{"formula": "RuGaO₄", "sg": "P2₁/c", "xc": "r2SCAN", "density [g/cm3]": 6.28, "E_hull (compound itself excluded from the hull) [meV atom⁻¹]": 5, "cohesive energy (E_coh) [eV atom⁻¹]": 4.86}
{"formula": "Pt₂LuSi", "sg": "Pnma", "xc": "r2SCAN", "density [g/cm3]": 14.63, "E_hull (compound itself excluded from the hull) [meV atom⁻¹]": -13, "cohesive energy (E_coh) [eV atom⁻¹]": 6.33, "total DOS at the Fermi energy [per eV per atom]": 0.34}
{"formula": "Ni₅ZrO₁₀B₂", "sg": "Pnma", "xc": "r2SCAN+U", "density [g/cm3]": 5.33, "E_hull (compound itself excluded from the hull) [meV atom⁻¹]": 3}
{"formula": "GaZnPS", "sg": "R3m", "xc": "r2SCAN", "density [g/cm3]": 4.12, "E_hull (compound itself excluded from the hull) [meV atom⁻¹]": 25, "cohesive energy (E_coh) [eV atom⁻¹]": 3.39}
{"formula": "USrBa₂O₆", "sg": "P2₁/c", "xc": "r2SCAN", "density [g/cm3]": 6.63, "E_hull (compound itself excluded from the hull) [meV atom⁻¹]": -31, "cohesive energy (E_coh) [eV atom⁻¹]": 6.18}
{"formula": "Ba₂₄Nb₁₅O₆₄Se", "sg": "R3m", "xc": "r2SCAN", "density [g/cm3]": 5.32, "E_hull (compound itself excluded from the hull) [meV atom⁻¹]": 37, "cohesive energy (E_coh) [eV atom⁻¹]": 6.25}
{"formula": "Nb₃SBr₇", "sg": "P3m1", "xc": "r2SCAN+rVV10", "density [g/cm3]": 5.22, "E_hull (compound itself excluded from the hull) [meV atom⁻¹]": -52, "cohesive energy (E_coh) [eV atom⁻¹]": 4.27}
{"formula": "AlCoFe₆", "sg": "R3̄m", "xc": "r2SCAN", "density [g/cm3]": 7.42, "E_hull (compound itself excluded from the hull) [meV atom⁻¹]": 31, "cohesive energy (E_coh) [eV atom⁻¹]": 4.67, "total DOS at the Fermi energy [per eV per atom]": 0.46}
{"formula": "Ge₃TeSe₂", "sg": "P3̄m1", "xc": "rev-vdW-DF2", "density [g/cm3]": 5.85}
{"formula": "GdLiP₄O₁₂", "sg": "C2/c", "xc": "r2SCAN", "density [g/cm3]": 3.55, "E_hull (compound itself excluded from the hull) [meV atom⁻¹]": -21, "cohesive energy (E_coh) [eV atom⁻¹]": 5.61}
{"formula": "Ti₃Sr₄O₁₀", "sg": "I4/mmm", "xc": "r2SCAN+rVV10", "density [g/cm3]": 5.11, "E_hull (compound itself excluded from the hull) [meV atom⁻¹]": 0, "cohesive energy (E_coh) [eV atom⁻¹]": 6.49}
{"formula": "HoZn2", "sg": "Imma", "xc": "r2SCAN", "density [g/cm3]": 8.49, "E_hull (compound itself excluded from the hull) [meV atom⁻¹]": -49, "total DOS at the Fermi energy [per eV per atom]": 0.51}
{"formula": "NbLi₇O₆", "sg": "P1", "xc": "r2SCAN+rVV10", "density [g/cm3]": 3.18, "E_hull (compound itself excluded from the hull) [meV atom⁻¹]": 20, "cohesive energy (E_coh) [eV atom⁻¹]": 4.87}
{"formula": "Ba3Bi5", "sg": "Fdd2", "xc": "PBEsol", "density [g/cm3]": 8.05, "E_hull (compound itself excluded from the hull) [meV atom⁻¹]": -1, "total DOS at the Fermi energy [per eV per atom]": 0.46}
{"formula": "RuHf₃Ca₂₄O₃₂", "sg": "Pm3̄m", "xc": "r2SCAN", "density [g/cm3]": 4.08, "E_hull (compound itself excluded from the hull) [meV atom⁻¹]": 12, "cohesive energy (E_coh) [eV atom⁻¹]": 5.99}
{"formula": "Tl₂AuLa", "sg": "I4/mmm", "xc": "r2SCAN+rVV10", "density [g/cm3]": 11.86, "E_hull (compound itself excluded from the hull) [meV atom⁻¹]": 2, "cohesive energy (E_coh) [eV atom⁻¹]": 3.74, "total DOS at the Fermi energy [per eV per atom]": 0.53}
{"formula": "VHSe₂", "sg": "P6₃/mmc", "xc": "r2SCAN+rVV10", "density [g/cm3]": 5.79, "E_hull (compound itself excluded from the hull) [meV atom⁻¹]": 29, "cohesive energy (E_coh) [eV atom⁻¹]": 3.79}
{"formula": "WTaS₄", "sg": "Pmmn", "xc": "r2SCAN+rVV10", "density [g/cm3]": 7.31, "E_hull (compound itself excluded from the hull) [meV atom⁻¹]": 13, "cohesive energy (E_coh) [eV atom⁻¹]": 5.89, "total DOS at the Fermi energy [per eV per atom]": 0.34}
{"formula": "NdLiGeO₄", "sg": "Pbcn", "xc": "r2SCAN", "density [g/cm3]": 5.80, "E_hull (compound itself excluded from the hull) [meV atom⁻¹]": -12}
{"formula": "Be7TlSn8As16", "sg": "I-4", "xc": "r2SCAN", "density [g/cm3]": 5.41, "E_hull (compound itself excluded from the hull) [meV atom⁻¹]": 42, "cohesive energy (E_coh) [eV atom⁻¹]": 3.33, "total DOS at the Fermi energy [per eV per atom]": 0.20}
{"formula": "OsLaGe₃", "sg": "I4mm", "xc": "r2SCAN", "density [g/cm3]": 9.01, "E_hull (compound itself excluded from the hull) [meV atom⁻¹]": -61, "cohesive energy (E_coh) [eV atom⁻¹]": 5.30, "total DOS at the Fermi energy [per eV per atom]": 0.38}
{"formula": "Na2Lu2B2TeO10", "sg": "P21/c", "xc": "r2SCAN+rVV10", "density [g/cm3]": 5.97, "E_hull (compound itself excluded from the hull) [meV atom⁻¹]": -25, "cohesive energy (E_coh) [eV atom⁻¹]": 5.92}
{"formula": "CaNb2O4", "sg": "Pbcm", "xc": "r2SCAN", "density [g/cm3]": 5.47, "E_hull (compound itself excluded from the hull) [meV atom⁻¹]": -80, "cohesive energy (E_coh) [eV atom⁻¹]": 6.69}
{"formula": "Sn₂MnY", "sg": "C2/m", "xc": "r2SCAN", "density [g/cm3]": 6.37, "E_hull (compound itself excluded from the hull) [meV atom⁻¹]": 164, "cohesive energy (E_coh) [eV atom⁻¹]": 3.80, "total DOS at the Fermi energy [per eV per atom]": 0.37}